First-principles data

At the harmonic transition-state theory on rev-vdW-DF2 level, the reaction Ru(Me-amd)* → Ru* + Me-amd* on Ru(0001) (Me-amd: N,N'-dimethylacetamidinate) (remark: this method missed its lab check on barriers) shows a log10(k_1/s⁻¹), forward step, T = 200 °C of 10.2, a log10(k_1/s⁻¹), forward step, T = 300 °C of 10.6, a log10(k_1/s⁻¹), forward step, T = 400 °C of 11.0 and a log10(k_rev/s⁻¹) at 300 °C, per site at unit coverages of 7.9.
According to harmonic transition-state theory on RPBE//rev-vdW-DF2, the Al(CH3)ClI* → Al(CH3)Cl* + I* step on the Al-terminated γ-TiAl(110) slab has a log10(k_1/s⁻¹), forward step, T = 200 °C of 11.9, a log10(k_1/s⁻¹), forward step, T = 300 °C of 12.0, a log10(k_1/s⁻¹), forward step, T = 400 °C of 12.0, a log10(k_rev/s⁻¹) at 300 °C, per site at unit coverages of 11.2 and a log10 of the reactive sticking probability at 300 °C of 0.0.
At the harmonic transition-state theory on r²SCAN+rVV10//rev-vdW-DF2 level, the reaction CH3N* → CH3* + N* on Cu(111) (remark: the same calculation in rev-vdW-DF2 missed its lab check on barriers) shows a log10(k_1/s⁻¹), forward step, T = 200 °C of -8.9, a log10(k_1/s⁻¹), forward step, T = 300 °C of -5.0, a log10(k_1/s⁻¹), forward step, T = 400 °C of -2.3 and a log10(k_rev/s⁻¹) at 300 °C, per site at unit coverages of 4.6.
At the harmonic transition-state theory on r²SCAN+rVV10//rev-vdW-DF2 level, Al(Me-amd)(C2H5)2(ads) → Al(C2H5)2(ads) + Me-amd(ads) on RhAl(110) (Al/Rh-terminated) (Me-amd: N,N'-dimethylacetamidinate) (remark: the same calculation in rev-vdW-DF2 missed its lab check on barriers; only an estimate, as no saddle converged) shows a log10(k_1/s⁻¹), forward step, T = 200 °C of 11.3, a log10(k_1/s⁻¹), forward step, T = 300 °C of 11.6, a log10(k_1/s⁻¹), forward step, T = 400 °C of 11.8, a log10(k_rev/s⁻¹) at 300 °C, per site at unit coverages of 10.8 and a log10 of the reactive sticking probability at 300 °C of 0.0.
At the harmonic transition-state theory on RPBE//rev-vdW-DF2 level, the reaction NO* → N* + O* on Al-terminated Al3Ti(110) shows a log10(k_1/s⁻¹), forward step, T = 200 °C of 12.4, a log10(k_1/s⁻¹), forward step, T = 300 °C of 12.6, a log10(k_1/s⁻¹), forward step, T = 400 °C of 12.7 and a log10(k_rev/s⁻¹) at 300 °C, per site at unit coverages of -17.7.
According to harmonic transition-state theory on rev-vdW-DF2, PF_ads → F_ads + P_ads on the (111) surface of rhodium (remark: this method missed its lab check on barriers) has a log10(k_1/s⁻¹), forward step, T = 200 °C of 2.8, a log10(k_1/s⁻¹), forward step, T = 300 °C of 4.6, a log10(k_1/s⁻¹), forward step, T = 400 °C of 5.8 and a log10(k_rev/s⁻¹) at 300 °C, per site at unit coverages of 8.7.
According to harmonic transition-state theory on rev-vdW-DF2, the reaction CH3CH2CH* → CH3CH2C* + H* on Si-terminated IrSi(011) (axes b < a < c) (remark: this method missed its lab check on barriers) has a log10(k_1/s⁻¹), forward step, T = 200 °C of 2.6, a log10(k_1/s⁻¹), forward step, T = 300 °C of 4.5, a log10(k_1/s⁻¹), forward step, T = 400 °C of 5.8 and a log10(k_rev/s⁻¹) at 300 °C, per site at unit coverages of 7.8.
According to harmonic transition-state theory on RPBE//rev-vdW-DF2, the surface dissociation step H2(ad) → 2 H(ad) on molybdenum(110) with a pre-existing oxygen coverage of 8.0 atoms per nm² (1.12 nm² cell) (remark: getting through the layer probably has a higher barrier) has a log10(k_1/s⁻¹), forward step, T = 200 °C of 9.8, a log10(k_1/s⁻¹), forward step, T = 300 °C of 9.9, a log10(k_1/s⁻¹), forward step, T = 400 °C of 10.0, a log10(k_rev/s⁻¹) at 300 °C, per site at unit coverages of 7.2 and a log10 of the reactive sticking coefficient at 300 °C, neglecting site blocking by the layer of -3.0.
According to harmonic transition-state theory on RPBE//rev-vdW-DF2, the surface dissociation step CH2NH2* + * → CH2NH* + H* on Al/Co-terminated CoAl(110) has a log10(k_1/s⁻¹), forward step, T = 200 °C of 4.6, a log10(k_1/s⁻¹), forward step, T = 300 °C of 6.1, a log10(k_1/s⁻¹), forward step, T = 400 °C of 7.2 and a log10(k_rev/s⁻¹) at 300 °C, per site at unit coverages of -0.7.
According to harmonic transition-state theory on optB88-vdW//rev-vdW-DF2, *CHCHC → *CHCC + *H on Al3Ta(110) (Al-terminated) (remark: the same calculation in rev-vdW-DF2 missed its lab check on barriers) has a log10(k_1/s⁻¹), forward step, T = 200 °C of -3.6, a log10(k_1/s⁻¹), forward step, T = 300 °C of -0.7, a log10(k_1/s⁻¹), forward step, T = 400 °C of 1.4 and a log10(k_rev/s⁻¹) at 300 °C, per site at unit coverages of 1.1.
According to harmonic transition-state theory on rev-vdW-DF2, the reaction Al(acac)Cl2* → AlCl2* + acac* on Al-terminated θ-CuAl2(001) (acac: acetylacetonate) (remark: this method missed its lab check on barriers; an adsorbate has partly split; DFT didn't follow the whole path) has a log10(k_1/s⁻¹), forward step, T = 200 °C of 2.7, a log10(k_1/s⁻¹), forward step, T = 300 °C of 4.6 and a log10(k_1/s⁻¹), forward step, T = 400 °C of 5.9.
According to harmonic transition-state theory on optB88-vdW//rev-vdW-DF2, the reaction Mo((CH3)3CN)2(N(CH3)2)2(NH3)* → Mo((CH3)3CN)2(N(CH3)2)(NH3)* + N(CH3)2* on Mo/N-terminated β-Mo2N(001) (remark: the same calculation in rev-vdW-DF2 missed its lab check on barriers; the program warned about an electronic state) has a log10(k_1/s⁻¹), forward step, T = 200 °C of 5.9, a log10(k_1/s⁻¹), forward step, T = 300 °C of 7.2, a log10(k_1/s⁻¹), forward step, T = 400 °C of 8.1 and a log10(k_rev/s⁻¹) at 300 °C, per site at unit coverages of 1.0.
According to harmonic transition-state theory on optB88-vdW//rev-vdW-DF2, the reaction CH3NCH2* → CH3N* + CH2* on Ni/Si-terminated NiSi(111) (remark: the same calculation in rev-vdW-DF2 missed its lab check on barriers) has a log10(k_1/s⁻¹), forward step, T = 200 °C of 3.1, a log10(k_1/s⁻¹), forward step, T = 300 °C of 5.0, a log10(k_1/s⁻¹), forward step, T = 400 °C of 6.4, a log10(k_rev/s⁻¹) at 300 °C, per site at unit coverages of 1.3 and a log10 of the reactive sticking probability at 300 °C of 0.0.
According to harmonic transition-state theory on optB88-vdW//rev-vdW-DF2, the reaction CHCC(C)CHCHC* + O* → CCHCHC(C)CC* + OH* on the Ir(211) surface (remark: the same calculation in rev-vdW-DF2 missed its lab check on barriers) has a 200 °C forward rate constant per site at unit coverages, log10(k/s⁻¹) of -3.9, a 300 °C forward rate constant per site at unit coverages, log10(k/s⁻¹) of -0.9, a 400 °C forward rate constant per site at unit coverages, log10(k/s⁻¹) of 1.1 and a log10(k_rev/s⁻¹) at 300 °C, per site at unit coverages of 1.8.
According to harmonic transition-state theory on rev-vdW-DF2, the reaction CH2CH* → C2H2* + H* on Si-terminated NbSi2(10-12) (remark: this method missed its lab check on barriers; the barrier may be far too high, as the path may not begin at the reactant's lowest pose) has a log10(k_1/s⁻¹), forward step, T = 200 °C of 7.2, a log10(k_1/s⁻¹), forward step, T = 300 °C of 8.1, a log10(k_1/s⁻¹), forward step, T = 400 °C of 8.8 and a log10(k_rev/s⁻¹) at 300 °C, per site at unit coverages of 6.6.
According to harmonic transition-state theory on r²SCAN+rVV10//rev-vdW-DF2, the reaction SiH2I2* → SiH2I* + I* on Si-terminated tetragonal MoSi2(112) precovered with 16.9 Si per nm² (1.24 nm² cell) (remark: the same calculation in rev-vdW-DF2 missed its lab check on clean surfaces' barriers; the surface itself rearranges; the layer rearranges into a lower form than its reference; the layer has a lower arrangement that the search missed; counts from the reactant's rearranged layer) has a log10(k_1/s⁻¹), forward step, T = 200 °C of 10.3, a log10(k_1/s⁻¹), forward step, T = 300 °C of 10.6, a log10(k_1/s⁻¹), forward step, T = 400 °C of 10.9 and a log10(k_rev/s⁻¹) at 300 °C, per site at unit coverages of -4.0.
According to harmonic transition-state theory on r²SCAN+rVV10//rev-vdW-DF2, the dissociation of cyclo[CH(SiH2)CHCHCHCH]* into cyclo[CH(SiH)CHCHCHCH]* and H* on the Si-terminated PtSi(011) surface (axes b < a < c) (remark: the same calculation in rev-vdW-DF2 missed its lab check on barriers; the barrier may be too low, as DFT didn't follow the whole path) has a log10(k_1/s⁻¹), forward step, T = 200 °C of 5.5, a log10(k_1/s⁻¹), forward step, T = 300 °C of 6.9, a log10(k_1/s⁻¹), forward step, T = 400 °C of 7.8 and a log10(k_rev/s⁻¹) at 300 °C, per site at unit coverages of 3.8.
According to harmonic transition-state theory on optB88-vdW//rev-vdW-DF2, the reaction Al(Cp)* → Al* + (Cp)* on Al-terminated RuAl(100) (remark: the same calculation in rev-vdW-DF2 missed its lab check on barriers; DFT didn't follow the whole path) has a log10(k_1/s⁻¹), forward step, T = 200 °C of 9.3, a log10(k_1/s⁻¹), forward step, T = 300 °C of 9.8, a log10(k_1/s⁻¹), forward step, T = 400 °C of 10.1, a log10(k_rev/s⁻¹) at 300 °C, per site at unit coverages of 6.9 and a log10 of the reactive sticking probability at 300 °C of 0.0.
At the harmonic transition-state theory on optB88-vdW//rev-vdW-DF2 level, CH3C(CH2)CH3* → CH3C(CH2)CH2* + H* on Ru/Si-terminated RuSi(110) with the CsCl structure (remark: the same calculation in rev-vdW-DF2 missed its lab check on barriers) shows a log10(k_1/s⁻¹), forward step, T = 200 °C of 3.5, a log10(k_1/s⁻¹), forward step, T = 300 °C of 5.1, a log10(k_1/s⁻¹), forward step, T = 400 °C of 6.1, a log10(k_rev/s⁻¹) at 300 °C, per site at unit coverages of 5.7 and a log10 of the reactive sticking probability at 300 °C of -5.4.
At the harmonic transition-state theory on RPBE//rev-vdW-DF2 level, the dissociation of SiHI* into SiH* and I* on the Si-terminated TiSi(210) surface (lattice parameters b < c < a) (remark: the saddle has no imaginary mode on a rigid slab) shows a log10(k_1/s⁻¹), forward step, T = 200 °C of 10.2, a log10(k_1/s⁻¹), forward step, T = 300 °C of 10.6, a log10(k_1/s⁻¹), forward step, T = 400 °C of 10.9 and a log10(k_rev/s⁻¹) at 300 °C, per site at unit coverages of 11.8.
At the harmonic transition-state theory on r²SCAN+rVV10//rev-vdW-DF2 level, *C2H5 → *CH3CH + *H on TaSi2(10-12) (Si-terminated) (remark: the same calculation in rev-vdW-DF2 missed its lab check on barriers) shows a log10(k_1/s⁻¹), forward step, T = 200 °C of 5.1, a log10(k_1/s⁻¹), forward step, T = 300 °C of 6.5, a log10(k_1/s⁻¹), forward step, T = 400 °C of 7.5 and a log10(k_rev/s⁻¹) at 300 °C, per site at unit coverages of 7.8.
At the harmonic transition-state theory on r²SCAN+rVV10//rev-vdW-DF2 level, the elementary step *SiCl2N(C(CH3)(NCH(CH3)2))(CH(CH3)2) → *SiClN(C(CH3)(NCH(CH3)2))(CH(CH3)2) + *Cl on the Co/Si termination of CoSi2(110) (remark: the same calculation in rev-vdW-DF2 missed its lab check on barriers; the saddle has no imaginary mode on a rigid slab) shows a log10(k_1/s⁻¹), forward step, T = 200 °C of 9.6, a log10(k_1/s⁻¹), forward step, T = 300 °C of 10.2, a log10(k_1/s⁻¹), forward step, T = 400 °C of 10.7 and a log10(k_rev/s⁻¹) at 300 °C, per site at unit coverages of 7.1.
According to harmonic transition-state theory on RPBE//rev-vdW-DF2, the cleavage of adsorbed CHOH into adsorbed COH and one H adatom on the Si-terminated (021) face of TiSi2 in the C49 structure (lattice constants ordered a < c < b) has a log10(k_1/s⁻¹), forward step, T = 200 °C of 5.7, a log10(k_1/s⁻¹), forward step, T = 300 °C of 7.0, a log10(k_1/s⁻¹), forward step, T = 400 °C of 8.0 and a log10(k_rev/s⁻¹) at 300 °C, per site at unit coverages of 4.0.
According to harmonic transition-state theory on rev-vdW-DF2, the surface dissociation step CHNH2* + * → CNH2* + H* on Al/Ir-terminated IrAl(110) (remark: this method missed its lab check on barriers) has a log10(k_1/s⁻¹), forward step, T = 200 °C of 4.3, a log10(k_1/s⁻¹), forward step, T = 300 °C of 5.8, a log10(k_1/s⁻¹), forward step, T = 400 °C of 6.9 and a log10(k_rev/s⁻¹) at 300 °C, per site at unit coverages of 1.4.